Simulation summary

Q: What does r²SCAN+rVV10//rev-vdW-DF2 give for the reaction Rh(acac)(cod)* → Rh(acac)* + cod* on Rh(111) precovered with 15.9 Zn per nm² (1.57 nm² cell, acac: acetylacetonate, cod: 1,5-cyclooctadiene) (remark: the same calculation in rev-vdW-DF2 missed its lab check on clean surfaces' barriers; only an estimate, as no saddle converged; the slab's lower magnetic state isn't used)?
A: The forward barrier Ea,fwd, referenced to the adsorbed reactant is 1.35 eV and the apparent activation energy relative to the gas-phase reactant is 0.31 eV.

Q: What does LDA give for tetragonal P42/nmc HfO2 with Mg and W substituting 6.25% and 6.25% of the cations, respectively (zero pressure, one Hf28Mg2W2O64 SQS) (remark: the same calculation in r2SCAN+rVV10 missed its lab check; the tetragonal cell is distorted, and is tetragonal only on average; linear only in small fields)?
A: The mean static relative permittivity at constant strain is 36.4, the lowest principal static κ at fixed strain is 19.9, the intermediate principal value of the clamped static dielectric tensor is 40.2 and the highest principal static k value at fixed strain is 49.0.